Simulation summary

We ran r2SCAN+U+rVV10 on Tb2MnSbO7 (space group Imma) and found that its D_calc is 7.53 g/cm^3 and its signed distance to the hull of all other phases (positive above) is 7 meV/atom.
When NbTeBr3 (space group P-1) is calculated with r2SCAN+rVV10, the formation energy from the elements is -0.84 eV/atom.
When CsKSe (space group Pnma) is calculated with DFT (PBE), the volume per atom is 40.0 Å³ per atom.
We ran r2SCAN meta-GGA on LuAuIn (space group P-62m) (spin polarisation off) and found that its calculated electronic band gap is 0.00 eV.
When BaLu2ZnO5 (space group Immm) is calculated with HSE06 hybrid DFT, the calculated electronic band gap is 3.94 eV.
We ran r2SCAN+rVV10 on Ti3O4F4 (space group C2) and found that its compression modulus is 85 GPa.
When Fe3Ge (space group Pm-3m) is calculated with r2SCAN meta-GGA, the D_calc is 8.11 g/cm^3, the signed distance to the hull of all other phases (positive above) is -17 meV/atom, the atomisation energy per atom is 4.54 eV/atom and the DOS at EF is 0.35 per eV per atom.
We ran HSE06 hybrid DFT on Al2AsP (space group I-42d) and found that its magnetic moment is 0.00 Bohr magnetons per atom.
When Ta4B15 (space group P-6m2) is calculated with r2SCAN meta-GGA, the D_calc is 9.30 g/cm^3, the signed distance to the hull of all other phases (positive above) is 158 meV/atom, the atomisation energy per atom is 6.91 eV/atom and the DOS at EF is 0.19 per eV per atom.
We ran r2SCAN meta-GGA on Y2Ni2Al (space group Immm) and found that its D_calc is 5.73 g/cm^3, its signed distance to the hull of all other phases (positive above) is -11 meV/atom, its atomisation energy per atom is 4.75 eV/atom and its DOS at EF is 0.58 per eV per atom.
We ran HSEsol on PdPt2S3 (space group P42/mmc) and found that its volume per atom is 18.2 Å³ per atom.
We ran r2SCAN+U+rVV10 on RbMnWBr6 (space group Pmma) and found that its D_calc is 4.37 g/cm^3 and its signed distance to the hull of all other phases (positive above) is 50 meV/atom.